formula, symmetry, method, remark, result
orthorhombic Sr3SiO, No. 74, r2SCAN + SOC, "The undoped crystal's own electrons and holes change the coefficient by 10 μV/K or more up to 10¹⁸ per cm³ at 600 K and up to 10¹⁹ at 900 K, and the second set's often at heavier doping and lower temperature too. Those values hang on the gap, and on giving electrons and holes the same relaxation time. r2SCAN usually makes a gap too narrow. HSE06 gives these bands a gap of 0.58 eV", σ/τ at zero doping and T = 300 K 0.00078 ×10¹⁸ per Ω m s; σ/τ at zero doping and T = 600 K 0.099 ×10¹⁸ per Ω m s; σ/τ at zero doping and T = 900 K 0.65 ×10¹⁸ per Ω m s
rhombohedral PdPt3Se8, No. 166, HSE06 + SOC, -, σ/τ at zero doping and T = 300 K 0.90 ×10¹⁸ per Ω m s; σ/τ at zero doping and T = 600 K 3.7 ×10¹⁸ per Ω m s; σ/τ at zero doping and T = 900 K 7.4 ×10¹⁸ per Ω m s
orthorhombic Mg6Ge2Si, No. 71, HSE06 + SOC, -, σ/τ at zero doping and T = 300 K 0.00029 ×10¹⁸ per Ω m s; σ/τ at zero doping and T = 600 K 0.087 ×10¹⁸ per Ω m s; σ/τ at zero doping and T = 900 K 0.78 ×10¹⁸ per Ω m s
tetragonal BaCa2Ti2H14, No. 139, r2SCAN + SOC, -, σ/τ at zero doping and T = 900 K 0.00015 ×10¹⁸ per Ω m s
hexagonal NdPdAs, No. 194, r2SCAN + SOC, "The undoped crystal's own electrons and holes change the coefficient by 10 μV/K or more up to 10²⁰ per cm³ at 300 K, up to 10²¹ at 600 K and up to 10²¹ at 900 K, and the second set's often at heavier doping and lower temperature too. Those values, of which some even have their sign reversed, hang on the overlap, and on giving electrons and holes the same relaxation time. r2SCAN can close a real gap. In the DFT code and without spin-orbit coupling, HSE06 gives these bands no gap", "σa/τ (undoped, 300 K) 100 ×10¹⁸ per Ω m s; σa/τ (undoped, 600 K) 110 ×10¹⁸ per Ω m s; σa/τ (undoped, 900 K) 110 ×10¹⁸ per Ω m s; relaxation-time-normalized electrical conductivity of the undoped crystal parallel to the c axis at 300 K 31 ×10¹⁸ per Ω m s; relaxation-time-normalized electrical conductivity of the undoped crystal parallel to the c axis at 600 K 37 ×10¹⁸ per Ω m s; relaxation-time-normalized electrical conductivity of the undoped crystal parallel to the c axis at 900 K 42 ×10¹⁸ per Ω m s"
tetragonal CuAlGeSe4, No. 82, r2SCAN + SOC, "The undoped crystal's own electrons and holes change the coefficient by 10 μV/K or more up to 10¹⁸ per cm³ at 900 K, and the second set's often at heavier doping and lower temperature too. Those values hang on the gap, and on giving electrons and holes the same relaxation time. r2SCAN usually makes a gap too narrow. HSE06 gives these bands a gap of 1.95 eV", σ/τ at zero doping and T = 600 K 3.6e-05 ×10¹⁸ per Ω m s; σ/τ at zero doping and T = 900 K 0.0049 ×10¹⁸ per Ω m s
AgTiO(AsO4), C2/c, r2SCAN + SOC, "The holes are so heavy that they may hop rather than move in bands, which the calculation assumes", undoped electrical conductivity over relaxation time along the best-conducting direction at 900 K 0.00045 ×10¹⁸ per Ω m s; undoped σ/τ along the second-best conducting axis at 900 K 0.00013 ×10¹⁸ per Ω m s; smallest principal value of intrinsic σ/τ at 900 K 0.00010 ×10¹⁸ per Ω m s
NaCl-type HoP, -, HSE06, -, σ/τ at zero doping and T = 300 K 67 ×10¹⁸ per Ω m s; σ/τ at zero doping and T = 600 K 68 ×10¹⁸ per Ω m s; σ/τ at zero doping and T = 900 K 71 ×10¹⁸ per Ω m s
tetragonal Ta3Ga2, No. 127, r2SCAN + SOC, "The undoped crystal's own electrons and holes change the coefficient by 10 μV/K or more up to 10²¹ per cm³ at 300 K, up to 10²¹ at 600 K and up to 10²¹ at 900 K, and the second set's often at heavier doping and lower temperature too. Those values hang on the overlap, and on giving electrons and holes the same relaxation time. HSE06 gives these bands no gap", "σa/τ (undoped, 300 K) 180 ×10¹⁸ per Ω m s; σa/τ (undoped, 600 K) 180 ×10¹⁸ per Ω m s; σa/τ (undoped, 900 K) 180 ×10¹⁸ per Ω m s; relaxation-time-normalized electrical conductivity of the undoped crystal parallel to the c axis at 300 K 470 ×10¹⁸ per Ω m s; relaxation-time-normalized electrical conductivity of the undoped crystal parallel to the c axis at 600 K 460 ×10¹⁸ per Ω m s; relaxation-time-normalized electrical conductivity of the undoped crystal parallel to the c axis at 900 K 450 ×10¹⁸ per Ω m s"
hexagonal TiB2, -, r2SCAN + SOC, "The undoped crystal's own electrons and holes change the coefficient by 10 μV/K or more up to 10²¹ per cm³ at 300 K, up to 10²¹ at 600 K and up to 10²¹ at 900 K, and the second set's often at heavier doping and lower temperature too. Those values, of which some even have their sign reversed, hang on the overlap, and on giving electrons and holes the same relaxation time. r2SCAN can close a real gap", "σa/τ (undoped, 300 K) 300 ×10¹⁸ per Ω m s; σa/τ (undoped, 600 K) 290 ×10¹⁸ per Ω m s; σa/τ (undoped, 900 K) 290 ×10¹⁸ per Ω m s; relaxation-time-normalized electrical conductivity of the undoped crystal parallel to the c axis at 300 K 260 ×10¹⁸ per Ω m s; relaxation-time-normalized electrical conductivity of the undoped crystal parallel to the c axis at 600 K 260 ×10¹⁸ per Ω m s; relaxation-time-normalized electrical conductivity of the undoped crystal parallel to the c axis at 900 K 260 ×10¹⁸ per Ω m s"
monoclinic HfZrTiPd4As4, No. 6, r2SCAN + SOC, "The undoped crystal's own electrons and holes change the coefficient by 10 μV/K or more up to 10²⁰ per cm³ at 300 K, up to 10²¹ at 600 K and up to 10²¹ at 900 K, and the second set's often at heavier doping and lower temperature too. Those values hang on the overlap, and on giving electrons and holes the same relaxation time. r2SCAN can close a real gap. HSE06 gives these bands no gap", smallest principal value of intrinsic σ/τ at 300 K 6.3 ×10¹⁸ per Ω m s; smallest principal value of intrinsic σ/τ at 600 K 8.4 ×10¹⁸ per Ω m s; smallest principal value of intrinsic σ/τ at 900 K 10 ×10¹⁸ per Ω m s
half-Heusler LaPdBi, -, r2SCAN + SOC, "The undoped crystal's own electrons and holes change the coefficient by 10 μV/K or more up to 10¹⁸ per cm³ at 300 K, up to 10¹⁹ at 600 K and up to 10²⁰ at 900 K, and the second set's often at heavier doping and lower temperature too. Those values, of which some even have their sign reversed, hang on the gap, and on giving electrons and holes the same relaxation time. HSE06 gives these bands a gap of 0.24 eV", σ/τ at zero doping and T = 300 K 0.14 ×10¹⁸ per Ω m s; σ/τ at zero doping and T = 600 K 1.7 ×10¹⁸ per Ω m s; σ/τ at zero doping and T = 900 K 4.7 ×10¹⁸ per Ω m s